* hcp Ru (11-24)[1-100] symmetric tilt grain boundary containing H, substitutional at a Ru site 1.0 Å from the GB plane, one solute per 0.65 nm²: r2SCAN (remark: this method missed its lab check; the solute relaxes over 1 Å off that site) energy of the segregated solute minus that of the solute on an interstitial site in bulk Ru 0.97 eV